{"compound": "monoclinic LiH3O2", "space_group": "C2/m", "system": "+1.5% biaxial strain parallel to (001)", "method": "r2SCANh", "theoretical VBM–CBM gap [eV]": 6.42}